{"compound": "Nb3V5", "space_group": "#65", "system": "(100)-oriented surface, 7.8 Å thick layer", "method": "PET-OMat-S (machine-learned potential)", "γ_surf [J m⁻²]": 2.2}